DFT results

Within r²SCAN, Cu2SiS2Te (Imm2, #44) is found to have an average volume per atom of 20 A^3/atom.
Within PBEsol, MnTi7Ge4 (C2/m, #12) (-0.8% biaxial strain parallel to (001)) is found to have a maximum first-shell bond length around manganese of 2.553 Å and an εzz (z normal to the (001) plane) of 0.384 %.